DFT results

Within DFT-PBEsol, the band of the torsion of OH bonded to Hf (the lower in wavenumber of 2 such; one mode per cell) on amorphous HfO2 surface carrying 6.7 × 10¹⁴ OH/cm² (slab model with a cell area of 1.2 nm²) (remark: such values missed their lab check in r2SCAN+rVV10; one small patch, and a learned potential made the glass; less sure, as it couples to atoms that were held) is found to have a band position (harmonic approximation) of 372 cm^-1.
Within rev-vdW-DF2, the band of the antisymmetric N-H stretch of weakly hydrogen-bonded NH2 bonded to Si (2 modes per cell) at the reacting site before the step N-H* + SiH3(NiPr2) → N-SiH3* + HNiPr2 on β-Si3N4(0001) with 6.0 NH2 and 6.0 NH per nm² (1.5 nm² cell) (remark: such values missed their lab check in r2SCAN+rVV10) is found to have an intensity-weighted average harmonic wavenumber of 3492 cm^-1.
The band of the O-H stretch of hydrogen-bonded OH bonded to Si (the higher in wavenumber of 2 such; one mode per cell) at the reacting site before the step O-H* + SiMe3(NMe2) → O-SiMe2(NMe2)* + CH4 on amorphous SiO2 with 4.1 OH per nm² (1.5 nm² cell) was studied in DFT-PBEsol (remark: such values missed their lab check in r2SCAN+rVV10; one small patch, and a learned potential made the glass), where its band position (harmonic approximation) equals 3364 cm^-1.
The band of the Ge-Si stretch of SiH3 bonded to Ge (mixed with the motion of the slab's own bonds; one mode per cell) at the reacting site after the step SiH3Cl(g) → SiH3* + Cl* (at neighbouring atoms of two dimers in one row (bare Ge and bare Ge)) on Si(001)-(2×1) surface terminated with hydrogen except at the reaction site (slab model with a cell area of 2.4 nm²) was studied in r²SCAN+rVV10 (remark: the product may have lower forms), where its band position (harmonic approximation) equals 351 cm^-1 and its harmonic wavenumber ν̃ of the deuterated analogue (D instead of H) equals 340 cm^-1.
Within r²SCAN+rVV10, the band of the bend of OH bonded to two Al (the highest in wavenumber of 3 such; 6 modes per cell) at the reacting site before the step O-H* + Hf(MeCp)2Me(OMe) → O-Hf(MeCp)2(OMe)* + CH4 on hydroxyl-covered (0001) face of alpha-Al2O3 with 15.3 bridged OH groups/nm² (slab model with a cell area of 1.4 nm²) (remark: such values missed their lab check in r2SCAN+rVV10) is found to have an intensity-weighted average harmonic wavenumber of 927 cm^-1 and a harmonic wavenumber ν̃ of the deuterated analogue (D instead of H) of 697 cm^-1.
Within rev-vdW-DF2, the band of the Mo-Cl stretch of Cl bonded to Mo (mixed with the skeletal bend at Mo bonded to Cl, two O and Si; one mode per cell) at the reacting site after the step Si-H* + MoO2Cl2 → Si-MoO2Cl* + HCl on Si0.5Ge0.5(100)-(2×1), with one H on each dimer atom (1.2 nm² cell) (remark: one random arrangement of the alloy; the product may have lower forms) is found to have a band position (harmonic approximation) of 415 cm^-1.
The band of the symmetric Ge-H stretch of GeH3 bonded to Ge (one mode per cell) at the reacting site before the step GeH3* → GeH* + H2(g) (at the two atoms of one dimer (Ge-GeH3 and Ge-H)) on Ge(001)-(2×1) surface terminated with hydrogen except at the reaction site (slab model with a cell area of 2.6 nm²) was studied in DFT-PBEsol, where its band position (harmonic approximation) equals 2057 cm^-1.
gaseous SbBr2⁺ (singlet, cation of: antimony dibromide) was studied in ωB97X-D3(BJ), where its harm. freq. (mode 1/3, ascending) equals 101 cm^-1, its harm. freq. (mode 2/3, ascending) equals 319 cm^-1 and its harm. freq. (mode 3/3, ascending) equals 319 cm^-1.
Within RPBE at r²SCAN's lattice, the Ti_Si–H_i complex in 4H-carborundum (4H polytype, charge -1, Cs symmetry, local vibrational mode: the 3rd highest of 3) is found to have a harmonic wavenumber ν̃ of 1233 cm^-1.
gaseous BF3⁺ (doublet, cation of: boron trifluoride) was studied in ωB97X-D3(BJ), where its harm. freq. (mode 1/6, ascending) equals 374 cm^-1, its harm. freq. (mode 2/6, ascending) equals 404 cm^-1, its harm. freq. (mode 3/6, ascending) equals 525 cm^-1, its harm. freq. (mode 4/6, ascending) equals 673 cm^-1, its harm. freq. (mode 5/6, ascending) equals 863 cm^-1 and its harm. freq. (mode 6/6, ascending) equals 1719 cm^-1.